| Compound | Symmetry | Method | Remark | ΔH<sub>mix</sub> relative to NiAl (Pm-3m) and CuAl (Pm-3m) [meV/atom] |
|---|---|---|---|---|
| Al<sub>4</sub>CuNi<sub>3</sub> | Im-3m | DFT-r2SCAN | doubtful: it includes the strain energy of another functional's geometry | -24.32 |